MnSnNP (P3m1) by PBEsol → density of electronic states g(E) within roughly 0.2 eV on either side of the Fermi level 0.513 states/eV per atom, average v_F 3.061 10⁵ m/s, spin polarization near the Fermi level -24.87 %, maximum spin magnetic moment on a single atom 2.033 μB
KEuHfWO6 (F-43m) by PET-OMat-S (machine-learned potential) → cell volume per atom 13.6 Å^3/atom